DFT results

According to r²SCAN+rVV10, AlS (P63/mmc) has an energy of formation of -1.01 eV/atom.
According to DFT (PBEsol), Hf4PdH2 (No. 139) has an energy of formation of -0.44 eV/atom.
At the vdW-DF-cx level, KBi (Pmma) shows an energy of formation of -0.37 eV/atom.
At the DFT (r2SCAN) level, MgCr4SiB4 (No. 65) shows an energy of formation of -0.22 eV/atom.
At the DFT (r2SCAN) level, Ca2CuN2 (I4/mmm) shows an energy of formation of -0.71 eV/atom.
According to r²SCAN+D4, RhTeCl (No. 12) has an energy of formation of -0.70 eV/atom.
At the DFT (r2SCAN) level, Mo2Zn9Al3 (No. 164) shows an energy of formation of -0.12 eV/atom.
At the DFT (PBEsol) level, Ca2Pb5Si (No. 123) shows an energy of formation of -0.25 eV/atom.
According to r²SCAN+rVV10, CsZn3PI4 (P3m1) has an energy of formation of -0.81 eV/atom.
According to DFT (r2SCAN), ScRh3H2 (No. 160) has an energy of formation of -0.49 eV/atom.
According to DFT (r2SCAN), Fe4Al (No. 166) has an energy of formation of -0.15 eV/atom.
At the DFT (r2SCAN) level, TiNb2O7 (C2/m) shows an energy of formation of -3.00 eV/atom.
According to DFT (r2SCAN), FePdP6 (C2/m) has an energy of formation of -0.38 eV/atom.
According to DFT (r2SCAN), Na2TeO4 (No. 12) has an energy of formation of -1.49 eV/atom. As measured, Na2TeO4 (phase not stated) has a formation enthalpy of -313 kcal/mol (298 K).
According to DFT (PBE), BaRh2Ge2 (No. 139) has an energy of formation of -0.75 eV/atom.
According to DFT (r2SCAN), LiZrP (No. 194) has an energy of formation of -0.94 eV/atom.